First-principles data

compound, symmetry, case, functional, remark, result
AlN, -, "Va_Al-Mg_Al pair, most stable geometry for each charge state", HSE06, the spin is unsure; its two charges lie on unlike sites or axes; not checked against measurements, "ε(0/-1) − E_VBM at ΔV/V = -1.5% (hydrostatic) 1.454 eV; ε(0/-1) − E_VBM at ΔV/V = +1.5% (hydrostatic) 1.526 eV; defect level E(0/-1) − Ev, (001) biaxial strain of -2% 1.567 eV; defect level E(0/-1) − Ev, (001) biaxial strain of +2% 1.380 eV; thermodynamic transition level (0/-1) relative to the valence band maximum, uniaxial stress along [100] giving -1% strain, energetically preferred orientation 1.512 eV; thermodynamic transition level (0/-1) relative to the valence band maximum, uniaxial stress along [100] giving +1% strain, energetically preferred orientation 1.470 eV"
the reaction N2H4* → 2 NH2* on Mo(110) precovered with 7.1 NH per nm², -, 1.12 nm² cell, harmonic transition-state theory on RPBE//rev-vdW-DF2, the layer has a lower arrangement that the search missed; the search may have missed a lower arrangement of the layer; any barrier to entering the layer is left out, "log10(sr) at 300 °C, with sr the reactive sticking coefficient without blocking by the layer -4.7"
HCOO on Co(0001), -, -, rev-vdW-DF2, -, "net Bader charge of the adsorbate -0.64 e; work-function difference between the surface with and without the adsorbate, one adsorbate per 0.85 nm² -0.32 eV; highest harmonic wavenumber of the adsorbate 2954 cm-1"
bare bixbyite In2O3(111), -, "reaction Hf(NMe2)4 → Hf(NMe2)3* + NMe2* (dissociative adsorption), 1.78 nm² cell", r2SCAN+rVV10, not checked against measurements, ΔE_ads before reaction (negative if bound) -3.36 eV
IrAl, Pm3̄m, "nitrogen atoms inserted at random interstitial positions, concentration of 2.8 per 100 lattice sites, initially placed at the site identified by a DFT search", r2SCAN on PBEsol geometries, the interstitials may not be on their most stable site; many interstitials left their starting site, approximate Ir share of the projected DOS at the Fermi level 98 %; approximate Al share of the projected DOS at the Fermi level 1 %; approximate N share of the projected DOS at the Fermi level 1 %
"Si(100)-(2×1), with one H on each dimer atom", -, "reaction B2H6 → B2H5* + H* (opening one of the surface's Si-Si bonds), 1.18 nm² cell, gas at 10 Pa", transition-state theory on HSE06-D3(BJ)//r2SCAN+rVV10, r2SCAN+rVV10 missed its lab check on sticking probabilities; a lower path may exist; with estimated vibrations, "log10 of net reaction events per site per second at 150 °C, disregarding competing reactions -30.8; log10 of net reaction events per site per second at 250 °C, disregarding competing reactions -24.5; log10 of net reaction events per site per second at 350 °C, disregarding competing reactions -20.1; log10 of net reaction events per site per second at 450 °C, disregarding competing reactions -17.0"
formation of the Ga(OH)⁺/O⁻ ion pair in electron collisions with free GaO(OH) molecules, -, -, r2SCAN-D4//ωB97X-D3(BJ), not checked against measurements, thermodynamic energy threshold E_thr at 0 K 11.39 eV
bare Ru(0001) surface, -, "2,2,6,6-tetramethyl-3,5-heptanedione (enol) adsorbed, lateral cell area: 1.57 nm²", transition-state theory on optB88-vdW//r2SCAN+rVV10, not checked against measurements, Arrhenius activation energy for molecular desorption (250 °C) 1.93 eV; decadic logarithm of the molecular desorption rate constant in s⁻¹ at 150 °C -2.8; decadic logarithm of the molecular desorption rate constant in s⁻¹ at 250 °C 1.7; decadic logarithm of the molecular desorption rate constant in s⁻¹ at 350 °C 4.7; decadic logarithm of the molecular desorption rate constant in s⁻¹ at 450 °C 6.8